DD-PBE0 on HSE06 geometries gives Fe on Ga's site next to Mg on Ga's site in wurtzite GaN (P63mc) (charge 0, spin 2, about Cs symmetry, nucleus: Ga with 4 N at 1.94 to 1.99 Å, 3.18 Å from the atom with the most spin, mean of 2 alike) a CQ(⁶⁹Ga) of 14.3 MHz and a N↑ − N↓ in the atom's Voronoi cell of 0.006 electrons. rev-vdW-DF2 gives a bilayer of WSiGeN4 (N-Ge-N-W-N-Si-N from the bottom) on MoSi2N4 in AbBcBbA CbBaBbC stacking (stacking order: bottom → top, anions: uppercase, in-plane lattices: strained to match) (remark: not checked against measurements) an Ev vs. top-surface vacuum level of -4.952 eV and an energy of the conduction band bottom with the top-side vacuum level set to zero of -3.414 eV. RPBE//rev-vdW-DF2 predicts that the reaction Al(CH3CH(CH2)CH3)(acac)* → Al(acac)* + CH3CH(CH2)CH3* on Al/Cu-terminated η2-CuAl(001) (axes b < c < a) (acac: acetylacetonate) (remark: the barrier may be too low, as DFT didn't follow the whole path; a much lower path may exist) has a transition-state energy relative to the adsorbed reactant of 1.48 eV. r2SCAN gives substitutional Y on an Hf site near the amorphous HfO2/amorphous SiO2 interface (z = 0.1 Å into a-HfO2 (z = 0 at interface 2), bonding neighbors: 7 O) (remark: one site in one model; shallow levels aren't counted) a most stable charge state over the full EF range of the a-HfO2 bandgap of -1 e. LAK on r²SCAN geometries gives a Ga atom (bonded to 4 O; 3.98 Å from the defect) at interstitial H (charge -1; as H on metal; nearest metals Ga at 1.6 Å, Zn at 1.8 Å, Ga at 2.9 Å, Ga at 3.2 Å and In at 3.4 Å) in amorphous In-Ga-Zn oxide (In:Ga:Zn = 3:2:1) (remark: such values missed their lab check; a learned potential made the glass; usually not the lowest form at this charge) a NQCC C_Q for Ga-71 of 6.2 MHz. RPBE gives Ti/Ag(111) (single adatom) (unreacted with the surface) (remark: the same calculation in r2SCAN+rVV10 missed its lab check) an energy released on adsorbing a free atom from vacuum (positive if exothermic) of 2.15 eV. r2SCAN predicts that a Zn atom (bonded to 4 O; 3.99 Å from the defect) at interstitial H (charge -1; as a hydroxyl; nearest metals Zn at 2.5 Å, Zn at 2.5 Å, In at 2.6 Å, In at 2.9 Å and In at 3.1 Å) in amorphous oxide of In and Zn in the atomic ratio 1:1 (remark: not checked against measurements; a learned potential made the glass; it may ionize in a larger cell; metals trap two of the electrons, and in HSE06 such forms are almost never as stable as charge +1; includes a lasting rearrangement of the glass; without the cell's charged background, about 0.2 eV higher per unit of positive charge; with the core hole its sign may differ) has an initial-state Zn 1s core-level binding energy shift relative to the Zn average in the defect-free film of 0.10 eV and an initial-state ΔBE(Zn 1s) vs. the same atom without the defect of -0.24 eV. r2SCAN predicts that an excess argon atom in a-Ru50Ta50 (in one cell, at the highest saddle of the easiest endless path, with nearby atoms Ru 2.32, Ta 2.34, Ru 2.39, Ta 2.70 Å away, without zero-point energy) (remark: not checked against measurements; a most stable site has a host atom moved to another place, and a lower one may have been missed; for H in metallic glasses such barriers are mostly above the measured ones; a learned potential made the glass) has a diffusion barrier of 2.60 eV.